Simulation summary

1. Co2CaSb2O8 in Cmce, orthorhombic: r2SCAN+U magnetic moment per atom 0.00 Bohr magnetons per atom
2. Fe2Cr3O12 in P21/c: r2SCAN V/N 14.3 Å^3/atom
3. Ti2HfSc5N8 in C2/m, monoclinic: r2SCAN formation enthalpy -2.11 eV/atom
4. As2SeS2 in C2/c, monoclinic: DD-r2SCANH with spin-orbit coupling energy by which the lowest direct gap exceeds the band gap with the DD-r2SCANH functional 0.00 eV